MgAl10O16 (R3m) by evGW@r2SCAN → calculated maximum gap around the Fermi energy 8.279 eV, calculated HOMO-LUMO gap 8.279 eV
InAl2N3 (R3), Si incorporated on the Al sublattice (site 2 of 2), 1 in 8 by DFT-HSE06 → calculated maximum gap around the Fermi energy 2.614 eV, calculated HOMO-LUMO gap 0.000 eV